Calculated properties

H interstitial near the interface of a-SiO$_2$ and the (010) face of β-phase Ga$_2$O$_3$, 3.4 Å into the amorphous SiO2 from interface 1, bonded to 1 O at charge +1, bonded to 1 Si at charge -1 / hybrid DFT (HSE06) (remark: one site in one model; shallow levels aren't counted; its depth differs with its charge) / stable charge across the gap of β-Ga2O3 1 e